Simulation summary

A surface Hf atom (bonded to 6 O, and to N of the adsorbate; 1.1 Å below the adsorbate-free surface's top heavy atom) beside intact adsorbed aniline on bare monoclinic HfO2(-111) (coverage 0.76 per nm²) was studied in PBEsol ΔSCF on r2SCAN+rVV10 geometries (remark: its lab check passed, but had no case like this; less sure for a transition metal in a compound), where its Hf 4f7/2 BE shift from the substrate signal equals 0.14 eV.
A Hf atom (bonded to 4 Cl, and to 2 O of the surface) of intact adsorbed HfCl4 on low-cristobalite SiO2 (101) facet terminated by single silanols at 4.9/nm² (coverage 0.61 per nm²) was studied in HSE06 ΔSCF on r2SCAN+rVV10 geometries (remark: not checked against measurements; less sure for a transition metal in a compound), where its XPS chemical shift of Hf 4f7/2 vs. Hf bonded to 4 Cl in HfCl4(g) equals -0.78 eV.